Calculated properties

crystal  system  method  remark  result
gaseous Zr(OH)4  name: tetrahydroxozirconium  ωB97X-D3(BJ)  -  zero-point vibrational energy 1.303 eV
gaseous BCl(NEt2)  name: chloro(diethylamido)boron  ωB97X-D3(BJ)  -  zero-point vibrational energy 3.954 eV
gaseous SiMeCl3⁻  doublet, anion of: trichloro(methyl)silane  ωB97X-D3(BJ)  -  zero-point vibrational energy 1.113 eV; harmonic frequency of the softest vibrational mode 100 1/cm; ω$_{max}$ (harmonic) 3161 1/cm
gaseous Fe(CO)3(SMe2)⁺  doublet, cation of: tricarbonyl(dimethyl sulfide)iron  ωB97X-D3(BJ)  a ground state's spin is unsure  zero-point vibrational energy 2.831 eV
gaseous Ni(OMe)  name: methoxonickel  ωB97X-D3(BJ)  -  zero-point vibrational energy 1.107 eV; harmonic frequency of the softest vibrational mode 65 1/cm; ω$_{max}$ (harmonic) 3047 1/cm
gaseous YCl3(PH3)⁺  doublet, cation of: trichloro(phosphine)yttrium  ωB97X-D3(BJ)  -  zero-point vibrational energy 0.856 eV; harmonic frequency of the softest vibrational mode 44 1/cm; ω$_{max}$ (harmonic) 2583 1/cm
gaseous In(NMe3)⁻  triplet, anion of: (trimethylamine)indium  ωB97X-D3(BJ)  more diffuse functions might bind the anion more; the ion is at best metastable  zero-point vibrational energy 3.313 eV
gaseous N2F4⁺  doublet, cation of: tetrafluorohydrazine  ωB97X-D3(BJ)  -  zero-point vibrational energy 0.475 eV; harmonic frequency of the softest vibrational mode 49 1/cm; ω$_{max}$ (harmonic) 1262 1/cm
gaseous Te(OMe)2⁻  doublet, anion of: dimethoxotellurium  ωB97X-D3(BJ)  -  zero-point vibrational energy 2.187 eV
gaseous PH2(NCO)⁻  doublet, in loosely held pieces, anion of: (isocyanato)phosphine  ωB97X-D3(BJ)  -  zero-point vibrational energy 0.742 eV; harmonic frequency of the softest vibrational mode 52 1/cm; ω$_{max}$ (harmonic) 2444 1/cm
gaseous GeEt⁺  singlet, cation of: ethylgermanium  ωB97X-D3(BJ)  -  zero-point vibrational energy 1.721 eV; harmonic frequency of the softest vibrational mode 156 1/cm; ω$_{max}$ (harmonic) 3208 1/cm
gaseous Ge(NH2)4⁺  doublet, cation of: tetraaminogermane  ωB97X-D3(BJ)  -  zero-point vibrational energy 2.783 eV
gaseous CN  name: cyano radical  ωB97X-D3(BJ)  -  zero-point vibrational energy 0.136 eV; vibrational constant ω$_{e}$ 2189 1/cm
gaseous Si(CH2SiMe3)Cl3⁺  doublet, cation of: trichloro(trimethylsilylmethyl)silane  ωB97X-D3(BJ)  -  zero-point vibrational energy 3.880 eV
gaseous MoBr(CO)⁻  quintet, anion of: bromo(carbonyl)molybdenum  ωB97X-D3(BJ)  -  zero-point vibrational energy 0.211 eV; harmonic frequency of the softest vibrational mode 42 1/cm; ω$_{max}$ (harmonic) 1858 1/cm
gaseous SbI3  name: antimony triiodide  ωB97X-D3(BJ)  -  zero-point vibrational energy 0.054 eV
gaseous Pd(allyl)H  name: (allyl)hydridopalladium  ωB97X-D3(BJ)  -  zero-point vibrational energy 2.117 eV
gaseous Rh(MeCp)(cod)  name: (1,5-cyclooctadiene)(methylcyclopentadienyl)rhodium  ωB97X-D3(BJ)  -  zero-point vibrational energy 8.110 eV
gaseous Ta(NEt)H3  name: (ethylimido)trihydridotantalum  ωB97X-D3(BJ)  -  zero-point vibrational energy 2.477 eV
gaseous BrF5  name: bromine pentafluoride  ωB97X-D3(BJ)  -  zero-point vibrational energy 0.346 eV; harmonic frequency of the softest vibrational mode 246 1/cm; ω$_{max}$ (harmonic) 724 1/cm
gaseous NbCl4  name: niobium tetrachloride  ωB97X-D3(BJ)  -  zero-point vibrational energy 0.138 eV; harmonic frequency of the softest vibrational mode 83 1/cm; ω$_{max}$ (harmonic) 458 1/cm
gaseous AsMe2⁺  singlet, cation of: dimethylarsenic  ωB97X-D3(BJ)  -  zero-point vibrational energy 1.965 eV
gaseous BCl2(OSiMe3)⁺  doublet, cation of: dichloro(trimethylsiloxy)borane  ωB97X-D3(BJ)  -  zero-point vibrational energy 3.280 eV
gaseous C6F14⁻  doublet, much stretched, anion of: perfluorohexane  ωB97X-D3(BJ)  -  zero-point vibrational energy 2.047 eV
gaseous MnH⁺  sextet, cation of: manganese monohydride  ωB97X-D3(BJ)  -  zero-point vibrational energy 0.110 eV; vibrational constant ω$_{e}$ 1772 1/cm
gaseous Al(CH2tBu)Cl2  name: dichloro(neopentyl)aluminium  ωB97X-D3(BJ)  -  zero-point vibrational energy 4.178 eV
gaseous Ga(SiH3)⁺  doublet, cation of: (silyl)gallium  ωB97X-D3(BJ)  -  zero-point vibrational energy 0.642 eV; harmonic frequency of the softest vibrational mode 196 1/cm; ω$_{max}$ (harmonic) 2311 1/cm
gaseous TaCl3Br2  name: dibromotrichlorotantalum  ωB97X-D3(BJ)  -  zero-point vibrational energy 0.158 eV; harmonic frequency of the softest vibrational mode 46 1/cm; ω$_{max}$ (harmonic) 420 1/cm
gaseous Zr(OMe)4(CO)  name: carbonyltetramethoxozirconium  ωB97X-D3(BJ)  -  zero-point vibrational energy 4.683 eV
gaseous NiCp2⁺  doublet, cation of: bis(cyclopentadienyl)nickel  ωB97X-D3(BJ)  a structure keeps a stray imaginary mode  zero-point vibrational energy 4.608 eV
gaseous AsI3  name: arsenic triiodide  ωB97X-D3(BJ)  -  zero-point vibrational energy 0.064 eV
gaseous Mn(CO)⁺  septet, cation of: carbonylmanganese  ωB97X-D3(BJ)  -  zero-point vibrational energy 0.176 eV